Computed values

PBEsol against the same mixture relaxed again run on Mg2VO4 (Cm), compare: mixture finished: energy in PBEsol above the mixture of its competing phases = 109 meV per atom
PET-OMat, harmonic, on a structure that the potential relaxed and DFT didn't run on CaMn2GeN4 (I-42m) finished: lowest optical phonon at Γ (negative if imaginary) by a learned potential = 163 cm⁻¹, highest phonon at Γ without the LO shift by a learned potential = 643 cm⁻¹, lowest phonon among the waves that double the cell (negative if imaginary) by a learned potential = 91 cm⁻¹, most imaginary phonon (negative, or 0 if there is none) by a learned potential = 0 cm⁻¹, top of the phonon spectrum by a learned potential = 664 cm⁻¹, mean phonon frequency by a learned potential = 353 cm⁻¹
DFT-r2SCAN run on layered perovskite Sr2RuO4 (I4/mmm) (remark: the magnetic order is undecided) finished: magnetic moment = 0.29 μB/atom
rev-vdW-DF2 run on GeTeSe (P21/m) finished: volume = 27.0 Å³/atom
DFT-HSE06 run on NaTlBr2F2 (R-3m) finished: computed least direct gap = 2.10 eV, computed band gap with spin-orbit coupling = 1.91 eV
r2SCAN+rVV10 run on AgCuPtS2 (P-4m2) finished: volume = 17.5 Å³/atom
r2SCAN+rVV10 run on BiCu3SnS4 (Pbca) finished: magnetic moment = 0.00 μB/atom
DFT-PBEsol run on NbNiC (P4/nmm) finished: density = 8.12 g/cm³, energy above competing phases = 47 meV/atom, states at Fermi level = 0.67 per eV per atom
DFT-r2SCAN run on fluorite-type SrBr2 finished: bulk modulus = 31 GPa
DFT-r2SCAN run on Co2Be (I4/mmm) finished: magnetic moment = 0.00 μB/atom
DFT-r2SCAN run on TiV5Ga2 (P-4m2) (remark: the magnetic order is undecided) finished: largest atomic moment = 1.41 μB, magnetisation = 0.15 T, size of the spin polarisation at Fermi level = 13 %, lead of parallel spins over the best other order = -35 meV per magnetic atom
r2SCAN+U run on CuFeHf2O6 (Pc) finished: density = 7.77 g/cm³, energy above competing phases = 46 meV/atom